First-principles data

coincidence interface of Si-terminated CoSi2(111) with Si-terminated 3C-SiC(111), matched at 9:13 surface cells, rotated by 13.9°, SiC strained by 1.5% and 1.5%
functional: RPBE
remark: not checked against measurements; an idealized interface
work of cleaving inside the CoSi2, leaving its interfacial layer attached: 2.41 J/m²

coincidence interface of Si-terminated CoSi2(111) with β-Si3N4(0001), matched at 4:1 surface cells, rotated by 0°, Si3N4 strained by -1.2% and -1.2%
functional: RPBE
remark: not checked against measurements; an idealized interface
work of cleaving inside the CoSi2, leaving its interfacial layer attached: 2.46 J/m²